Computed values

ZnLi4P2 (space group #160) | a learned potential, quasi-harmonic to first order, on a structure that the potential relaxed and DFT didn't | mean linear thermal expansion at 300 K by a learned potential 21.3 10⁻⁶/K | mean Grüneisen parameter at 300 K by a learned potential 1.37 | thermal pressure coefficient at 300 K by a learned potential 3.31 MPa/K | thermal expansion along a at 300 K by a learned potential 19.6 10⁻⁶/K | thermal expansion along b at 300 K by a learned potential 19.6 10⁻⁶/K | thermal expansion along c at 300 K by a learned potential 24.6 10⁻⁶/K